Simulation summary

1. Cd3Hg2Zn2S7 (space group Cm), Ga substituting for Hg (site 1 of 2), 1 in 6: HSE06 calculated widest band gap in the vicinity of the Fermi level 1.255 eV, calculated E_gap (HOMO-LUMO) 0.000 eV
2. pyrite-type GeN2, Ga-for-Ge substitution, substituted fraction x = 1/8: r²SCAN calculated widest band gap in the vicinity of the Fermi level 2.664 eV, calculated E_gap (HOMO-LUMO) 0.000 eV